Simulation summary

According to r2SCAN on r2SCAN+rVV10 geometries, intact adsorbed SiMe2(NMe2)2 on F/a-HfO2 at 6.7 F atoms nm⁻² (θ = 0.84 nm⁻²) (remark: one small patch, and a learned potential made the glass; the surface is metastable, as it has a lower form) has a shift of the vacuum level by the adsorbate (relative to the adsorbate-free surface) of -1.41 eV.
At the r2SCAN on r2SCAN+rVV10 geometries level, intact adsorbed WF6 on clean amorphous Al2O3 (θ = 0.90 nm⁻²) (remark: one small patch, and a learned potential made the glass; partly dissociated, with a bond stretched by over 18%; at best metastable, as a reacted form is lower) shows a shift of the vacuum level by the adsorbate (relative to the adsorbate-free surface) of 0.36 eV.